First-principles data

* GaTiN2 (Pnma): r2SCAN meta-GGA theoretical density 5.40 g/cm3, energy relative to competing phases 393 meV atom⁻¹, cohesive energy E_c 5.18 eV per atom, D(E_F) 0.45 per eV per atom
* V3PdSb4 (Cmcm): r2SCAN meta-GGA theoretical density 7.43 g/cm3, energy relative to competing phases 22 meV atom⁻¹, cohesive energy E_c 3.83 eV per atom, D(E_F) 0.10 per eV per atom
* CdGeN2 (Pna21): r2SCAN+rVV10 theoretical density 6.80 g/cm3, energy relative to competing phases -26 meV atom⁻¹, cohesive energy E_c 3.91 eV per atom
* La3Si3Sb (C2/m): r2SCAN meta-GGA theoretical density 5.36 g/cm3, energy relative to competing phases 119 meV atom⁻¹, cohesive energy E_c 4.92 eV per atom, D(E_F) 0.43 per eV per atom
* VPt2Al3 (Pmma): r2SCAN meta-GGA theoretical density 9.76 g/cm3, energy relative to competing phases 150 meV atom⁻¹, cohesive energy E_c 5.25 eV per atom, D(E_F) 0.48 per eV per atom
* RbPoO3 (Pm-3m): r2SCAN meta-GGA theoretical density 7.30 g/cm3, energy relative to competing phases -19 meV atom⁻¹, cohesive energy E_c 3.51 eV per atom, D(E_F) 0.17 per eV per atom
* Ge3N4 (P-43m): r2SCAN meta-GGA theoretical density 5.57 g/cm3, energy relative to competing phases 184 meV atom⁻¹, cohesive energy E_c 4.38 eV per atom [experimental value: Ge3N4 (phase not stated): density = 5.25 g/cm³ (300 K)]
* Al3C2N (R-3m): r2SCAN meta-GGA theoretical density 3.14 g/cm3, energy relative to competing phases 353 meV atom⁻¹, cohesive energy E_c 5.45 eV per atom, D(E_F) 0.16 per eV per atom